Calculated properties

Q: What does WC give for AlInS₃ (space group Cc, No. 9) (remark: doubtful: it includes the strain energy of another functional's geometry)?
A: The excess enthalpy over a mechanical mixture of I41md In₂S₃ and I41md Al₂S₃ is -5.159 meV/atom.